crystal, space group, theory, total magnetic moment per atom [Bohr magnetons per atom]
AuCd₂, "Fm3̄m, no. 225", DFT (r2SCAN), 0.00
MnTaO₄, "P1̄, no. 2", r2SCAN+U, 0.00